Simulation summary

Measurements on K (Im-3m) find a band gap of 0 eV (bcc, a metal, no gap). We ran r2SCAN+rVV10 on body-centered cubic elemental potassium and found that its computed band gap E_g is 0.00 eV.
We ran TASK on magnesium platinum aluminum oxide (MgPtAl₂O₆) (P-1, #2) and found that its computed smallest vertical gap minus fundamental gap at the TASK level is 0.02 eV.
Experiment gives LiNbO3 (R3c) a density of 4700 kg/m³ (single crystal, trigonal 3m). When trigonal lithium metaniobate is calculated with r2SCAN meta-GGA, the density is 4.64 g/cm3, the decomposition energy ΔE_d (compound minus competing phases) is -27 meV per atom and the cohesive energy E_c is 6.10 eV per atom.
We ran HSE06+D3 on Cu₂ClF₃ (Cmc2₁, #36) and found that its computed direct band gap is 3.62 eV, its density is 4.28 g/cm3 and its decomposition energy ΔE_d (compound minus competing phases) is 108 meV per atom.
When the (201) surface of MgBeGa (Pnma) is calculated with r2SCAN meta-GGA, the surface formation energy is 1.02 J m⁻².
When SrZrSe3 (Pnma) is calculated with HSE06 hybrid DFT, the computed band gap E_g is 0.82 eV.
When palladium platinum germanide (Pd₂PtGe) (Pnma, #62) is calculated with r2SCAN meta-GGA, the average volume per atom is 15.2 Å3/atom.
We ran HSE06 hybrid DFT on CaSi₂S₅ (Cmce, #64) and found that its computed direct band gap is 3.99 eV.